## Si substituting for Ti at the coincidence interface of C54 TiSi2(001) with two sheets of graphene, one antisite atom per 0.59 nm², matched at 1:4 surface cells, rotated by 0.1°, graphene strained by -2.8% and -3.4%, with a the shortest axis and c the longest
rev-vdW-DF2 results
remark: not checked against measurements; an idealized interface, with no sites tried inside the graphene; the antisite atom relaxes over 1 Å off that site
solute segregation energy to the energetically preferred site from a substitutional site in bulk TiSi2 (negative if bound): -2.57 eV

## 4H-silicon carbide, (V_C + V_Si) complex, hexagonal (h) Si site and quasicubic (k) C site, spin moment 2 μB (q = 0) and 1 μB (q = -1), metastable at q = -1
DD-r2SCAN results
remark: the spin is unsure; such barriers missed their lab check, and real ones can be far lower
activation barrier for capture of an electron at charge 0, Marcus model: 0.67 eV
hole capture barrier from Marcus theory (initial charge state -1): 2.28 eV

## Cd (single atom) / free-standing pristine 1L 1T-SnS2
rev-vdW-DF2 on r2SCAN+rVV10 geometries results
remark: not checked against measurements
permeation barrier across the sheet, referenced to the landing site: 2.02 eV
permeation barrier across the sheet, referenced to the lowest-energy site: 2.79 eV

## HN(CH3)2 adsorbed on the Si-terminated CoSi2(111) surface
optB88-vdW//rev-vdW-DF2 results
remark: the same calculation in rev-vdW-DF2 missed its lab check on binding energies
harmonic free energy of adsorption at 10 Pa and 200 °C: 0.06 eV
harmonic free energy of adsorption at 10 Pa and 300 °C: 0.32 eV
harmonic free energy of adsorption at 10 Pa and 400 °C: 0.57 eV

## aqueous-phase silicon–nitrogen bond hydrolysis assisted by H3PO4 in silicon nitride modeled as the Si(NH2)3-N(SiH3)2 cluster, with 3 extra explicit water molecules and 1 M etchant, via an associative route
ωB97M-V/SMD//B3LYP-D4 results
remark: this method missed its lab check
Gibbs energy of the fourth transition state relative to the separated reactants (Si-O forms and H transfer, 25 °C): -6.8 kJ/mol
ΔG(INT4) vs. separated reactants (adduct, 25 °C): -81.8 kJ mol⁻¹
TS5 Gibbs free energy w.r.t. reactants at infinite separation (H transfer, 25 °C): -42.0 kJ mol⁻¹
ΔG for forming the fifth intermediate, an adduct, from the separate reactants at 25 °C: -48.3 kJ mol⁻¹
ΔG(TS6, Si–N cleavage) vs. separated reactants at 25 °C: -19.4 kJ mol⁻¹
free energy of the product complex with respect to the isolated reactants at 25 °C: -88.2 kJ mol⁻¹

## gaseous ZrI
PBE0-D3(BJ) results
remark: spin-orbit coupling is treated only roughly
permanent electric dipole moment: 4.14 D
highest occupied molecular orbital eigenvalue, ε_HOMO: -5.02 eV
theoretical ε_LUMO − ε_HOMO: 2.93 eV
zero-point vibrational correction: 1.3 kJ mol⁻¹
molar entropy under standard conditions of pressure, 298 K: 272 J/(mol K)
harmonic wavenumber of the strongest infrared band: 212 cm-1

## gaseous TiCl(OH)2⁻, triplet, anion of: chlorodihydroxotitanium
ωB97M-V//ωB97X-D3(BJ) results
remark: the singlet is spin-contaminated, so the true gap may differ much; a ground state's spin is unsure
singlet–triplet electronic energy gap (E_S − E_T): 0.07 eV

## a-InGaZnO4 with OH coverage of 6.9 nm⁻², surface Zn atom (bonded to 4 O, and to O of the adsorbate; 2.4 Å below the adsorbate-free surface's top heavy atom) beside the adsorbed product of the step O-AlCl2* + H2O → O-AlCl(OH)* + HCl (earlier: AlCl3 monomer binds at O-H and loses Cl as HCl), adsorbed at an areal density of 0.86/nm²
r2SCAN+rVV10 results
remark: one small patch, and a learned potential made the glass; the surface is metastable, as it has a lower form; the product may have lower forms
d_min(Zn–O): 1.95 angstrom
longest Zn-O bond distance: 2.11 angstrom
surface–adsorbate Zn–O bond length: 2.16 angstrom

## theta-Al2O3 [C2/m], Hf on Al's site next to Si on Al's site, charge -1, Cs symmetry, atom: the defect's Si, with 4 O as neighbours
r²SCAN results
largest eigenvalue of the on-site force-constant matrix (all other atoms held fixed): 28.1 eV/Å²
second-largest eigenvalue of the single-atom Hessian (all other atoms frozen): 25.1 eV/Å²
on-site force constant along the softest direction (all other atoms fixed): 23.7 eV/Å²

## dehydrated a-SiO2 surface carrying free OH groups (1.4 per nm²) alongside strained, exposed Si atoms, C atom (in CH3; bonded to 3 H, and to Si of the surface) of reacted GaMe3 (split into C2H6Ga (on O) and CH3 (on Si)), adsorbed at an areal density of 0.69/nm²
r2SCAN on r2SCAN+rVV10 geometries results
remark: one small patch, and a learned potential made the glass; the surface is metastable, as it has a lower form; other products may be lower
ground-state Bader charge of C: -0.81 e
C Bader charge (core-hole state, incl. hole charge): -1.42 e
ΔN_Bader of the adsorbate (core-hole state minus ground state, overestimates charge transfer): 0.21

## Si(110) with a monolayer of H (one on each outermost Si atom), etch step (*Si)(*SiH)2SiH + HF(g) → (*Si)(*SiH)SiHF + *SiH2 (HF breaking the Si-Si chain bond), simulation cell of 1.25 nm²
r2SCAN+rVV10 results
out-of-plane dipole change per cell at the transition state (relative to the surface before reaction, positive outwards): -0.16 e Å
Hirshfeld partial charge on the reacting fluorine in the transition state: -0.16 e
Hirshfeld partial charge on the reacting hydrogen in the transition state: 0.04 e
dipole change Δμ per cell along the outward surface normal (adsorbed-product state minus starting surface): -0.08 e Å

## gaseous VMe2⁺, quintet, rearranged, cation of: dimethylvanadium
ωB97X-D3(BJ) results
Hirshfeld atomic charge of V: 0.62 e
Hirshfeld spin population on the V atom: 3.83

## cubic copper [#225], Al-F pair (Al on Cu's site and F on Cu's site), pair at r = 4.35 Å, sites 4.37 Å apart in the undistorted lattice, 1 matrix atom neighbouring both, periodic cell of 108 sites
RPBE on rescaled r2SCAN geometries results
remark: the same calculation in r2SCAN missed its lab check on indium's pairs in Cu and Ag
binding energy (positive for attraction): 0.009 eV

## adsorbate-free Ir(111), S atom (bonded to 3 Ir of the surface) of adsorbed atomic S, adsorbed at an areal density of 0.98/nm²
r2SCAN ΔSCF on r2SCAN+rVV10 geometries results
remark: not checked against measurements
sulfur 2p3/2 core-electron binding energy shift (ΔCEBE) from S bonded to 2 H in gaseous H2S, after addition of the work function of the surface without adsorbate: -2.64 eV
S 2p3/2 BE shift due to initial-state effects, relative to S with bonds to 2 H in H2S vapor, with the adsorbate-free surface's WF added: 2.02 eV
final-state (FS) term of the S 2p3/2 CLS (ref. S bound to 2 H in H2S gas, adsorbate-free surface WF added): -4.66 eV

## clean (10-10) surface of GaN following HCl adsorption to a coverage of 4.1 molecules/nm², reaction HCl(g) → HCl(surface, split or whole), surface area of 0.99 nm² per cell
RPA@PBEsol//r2SCAN+rVV10 results
remark: not checked against measurements
average ΔE of reaction over the coverage range from zero to the present coverage: -3.05 eV

## monoclinic hafnia, Cu_Hf center, best-case growth conditions for incorporation, μ_Cu = -0.47 eV and μ_Hf = -9.21 eV with the elemental standard states as zero
r2SCAN with HSE06 band edges results
remark: not checked against measurements
E_form at the VBM (q = +3): 2.30 eV
E_form at the VBM (q = +2): 2.38 eV
E_form at the VBM (q = +1): 2.97 eV
E_form at the VBM (q = 0): 3.79 eV
E_form at the VBM (q = -1): 4.53 eV
E_form at the VBM (q = -2): 6.44 eV

## CsCl-type NiAl Σ75 (3 -4 0)/(2 -11 10) asymmetric grain boundary (52.2°) decorated with O interstitials, MLFF-screened site, rank 3 out of 141 counting from the most stable, areal solute concentration 0.81 atoms/nm²
RPBE results
remark: not checked against measurements; may depend on the cell's size
segregation energy with the solute's ground-state site in bulk NiAl taken as zero (negative when bound): -1.71 eV

## adsorbed Co monomer on TiN(111) precovered with one monolayer of O in the positions of the next N atoms
r2SCAN+rVV10 results
remark: an idealized termination
minimum adatom–O distance in the ground-state adsorption geometry: 1.96 angstrom
adatom z coordinate at its ground-state site, with the clean surface's topmost atom at z = 0: 1.00 angstrom
net atomic charge from Bader analysis at the most stable site: 0.96 e
size of the adatom's Hirshfeld spin moment at its lowest-energy binding site: 2.04 μ_B

## gaseous Ti(OMe)⁻, triplet, anion of: methoxotitanium
ωB97M-V//ωB97X-D3(BJ) results
remark: the singlet is spin-contaminated, so the true gap is probably about twice this
singlet–triplet electronic energy gap (E_S − E_T): 0.40 eV

## non-crystalline In–Ga–Zn oxide with [In]:[Ga]:[Zn] = 5:1:6, O atom (bonded to 2 In and 2 Zn; 3.75 Å from the defect) at interstitial H (charge -1; as a hydroxyl; nearest metals Zn at 2.4 Å, Zn at 2.5 Å, Zn at 2.5 Å, Ga at 2.7 Å and In at 2.8 Å)
r²SCAN results
remark: not checked against measurements; a learned potential made the glass; it may ionize in a larger cell; metals trap two of the electrons, and in HSE06 such forms are almost never as stable as charge +1; includes a lasting rearrangement of the glass; without the cell's charged background, about 0.2 eV higher per unit of positive charge; with the core hole its sign may differ
initial-state chemical shift of the O 1s binding energy from its mean in the defect-free film: -0.07 eV
change in the atom's initial-state O 1s binding energy on introducing the defect: -0.08 eV

## amorphous In-Ga-Zn oxide (In:Ga:Zn = 1:1:2), O atom (bonded to 4 Zn; 2.70 Å from the defect) at interstitial H (charge -1; as H on metal; nearest metals Zn at 1.7 Å, In at 2.1 Å, Zn at 2.3 Å, Ga at 2.6 Å and In at 3.2 Å)
LAK on r2SCAN geometries results
remark: such values missed their lab check; a learned potential made the glass; usually not the lowest form at this charge
¹⁷O NMR quadrupolar coupling parameter C_Q: -2.21 MHz

## Co(0001) with its terrace covered by 7.1 Cl per nm², etch step *CoCl + *Cl → CoCl2(g) (the Co is an adatom, and takes Cl from the terrace), surface area of 0.84 nm² per cell
r2SCAN+rVV10 results
remark: not checked against measurements
reaction energy to the most stable adsorbed product state found: -0.14 eV

## H-terminated Ge(001)-(2×1) with a single C atom as the dimer partner of the first atom, reaction H* + H* → H2(g) (recombinative desorption) at neighbouring atoms of two dimers in one row (Ge-H and Ge-H), A = 2.56 nm² per surface cell
transition-state theory on RPBE//r2SCAN+rVV10 results
remark: r2SCAN+rVV10 missed its lab check on barriers
log10 of the rate constant in s⁻¹ at 300 °C: 1.2
log10 of the rate constant in s⁻¹ at 400 °C: 3.0
log10 of the rate constant in s⁻¹ at 500 °C: 4.3

## bond cleavage in gaseous CrF2⁻ yielding CrF⁻ and a neutral F atom
ωB97M-V//ωB97X-D3(BJ) results
remark: not checked against measurements
D(0 K): 5.75 eV